Calculated properties

When Cu2ZnO3 (space group No. 22) is calculated with r2SCAN+rVV10, the maximum magnetic moment on an individual atom is 0.61 μB, the Js is 0.00 T and the energy of the lowest non-ferromagnetic order relative to the ferromagnetic state is -26.3 meV per magnetic atom.
We ran r2SCAN+U on Cr2O3F (space group No. 1) and found that its maximum magnetic moment on an individual atom is 2.28 μB and its energy of the lowest non-ferromagnetic order relative to the ferromagnetic state is 15 meV per magnetic atom.
We ran r2SCAN+U on Ag3MnV2O8 (space group C2/m) and found that its maximum magnetic moment on an individual atom is 3.38 μB, its Js is 0.00 T and its energy of the lowest non-ferromagnetic order relative to the ferromagnetic state is -2 meV per magnetic atom.
We ran GGA-PBE on delafossite AgFeO2 (space group No. 166) and found that its maximum magnetic moment on an individual atom is 3.60 μB, its Js is 0.00 T and its energy of the lowest non-ferromagnetic order relative to the ferromagnetic state is -153 meV per magnetic atom.
We ran r2SCAN+rVV10 on CsNaCoO3 (space group No. 4) and found that its maximum magnetic moment on an individual atom is 2.78 μB, its Js is 0.00 T and its energy of the lowest non-ferromagnetic order relative to the ferromagnetic state is -276 meV per magnetic atom.
When Fe2PtGa (space group No. 123) is calculated with r2SCAN meta-GGA, the maximum magnetic moment on an individual atom is 2.94 μB, the Js is 1.22 T, the absolute value of the spin polarization at EF is 40 % and the energy of the lowest non-ferromagnetic order relative to the ferromagnetic state is 29 meV per magnetic atom.
When AlMoO4 (space group Cmmm) is calculated with r2SCAN+U, the maximum magnetic moment on an individual atom is 0.52 μB, the Js is 0.00 T and the energy of the lowest non-ferromagnetic order relative to the ferromagnetic state is -46 meV per magnetic atom.
We ran GGA-PBE on Nd2CrN3 (space group No. 71) (remark: 4f moments left out) and found that its maximum magnetic moment on an individual atom is 1.57 μB, its Js is 0.00 T, its absolute value of the spin polarization at EF is 0.0 % and its energy of the lowest non-ferromagnetic order relative to the ferromagnetic state is -35 meV per magnetic atom.